Calculated properties

r²SCAN run on triclinic Ta8PdPt (P-1, No. 2) finished: density = 16.70 g/cm³, mean distance to the nearest neighbour = 2.818 Å, lattice constant a = 5.333 Å, lattice constant b = 5.338 Å, lattice constant c = 6.808 Å, mean distance from Pt to its 14 nearest neighbours = 3.021 Å
PBEsol run on orthorhombic LaPtAu3 (Imm2, No. 44) finished: density = 15.06 g/cm³, mean distance to the nearest neighbour = 2.685 Å, lattice constant a = 4.850 Å, lattice constant b = 6.629 Å, lattice constant c = 6.343 Å, mean distance from Au to its 9 nearest neighbours = 2.952 Å
r²SCAN run on Co8C3N (C2/m) finished: density = 8.078 g/cm³, mean distance to the nearest neighbour = 1.875 Å, lattice constant a = 8.598 Å, lattice constant b = 5.691 Å, lattice constant c = 6.122 Å, β of the conventional cell = 134.3 °
r²SCAN run on orthorhombic ScCoRhSn (Pmmm, No. 47) finished: density = 8.493 g/cm³, mean distance to the nearest neighbour = 2.718 Å, mean distance from Co to its 8 nearest neighbours = 2.747 Å, mean distance from Rh to its 8 nearest neighbours = 2.747 Å
HSE06 run on CuAgB2C8N8 (F-43m) finished: density = 1.881 g/cm³, mean distance to the nearest neighbour = 1.292 Å, lattice constant a = 11.23 Å, mean distance from Cu to its 4 nearest neighbours = 2.096 Å, mean distance from Ag to its 4 nearest neighbours = 2.159 Å
PBEsol run on BaSr3Cd4Sb4Br4 (Pm) finished: density = 5.392 g/cm³, mean distance to the nearest neighbour = 2.962 Å, lattice constant a = 8.215 Å, lattice constant b = 4.746 Å, lattice constant c = 13.36 Å, β of the conventional cell = 101.6 °
r²SCAN run on monoclinic Pb3GeSi14C2 (Pm, No. 6) finished: density = 4.454 g/cm³, mean distance to the nearest neighbour = 2.262 Å, lattice constant a = 6.720 Å, lattice constant b = 3.860 Å, lattice constant c = 16.13 Å, β of the conventional cell = 98.04 °
r²SCAN run on Rh2MoWO10 (Pmm2) finished: density = 6.758 g/cm³, mean distance to the nearest neighbour = 1.897 Å, lattice constant a = 3.755 Å, lattice constant b = 6.855 Å, lattice constant c = 6.161 Å, mean distance from Mo to its 5 nearest neighbours = 1.908 Å